Simulation summary

Ga2Ge2O7 in P21/c, (010) surface, 9.7 Å film by HSE → IP 8.94 eV
Mg2Cd3S5 in R-3m by HISS → calculated smallest direct gap 2.925 eV
Y$_3$CuGeSe$_7$ in P6$_3$, #173, Pb substitutional on Cu (Pb$_{\mathrm{Cu}}$), 1 in every 4 substituted by r2SCAN+rVV10 → calculated maximum gap around the Fermi energy 0.978 eV, calculated HOMO-LUMO energy gap ΔE$_{HL}$ 0.000 eV
Pd$_2$Cu in I4/mmm, #139 by HSE → density of electronic states g(E) within roughly 0.4 eV on either side of the Fermi level 0.505 states/eV per atom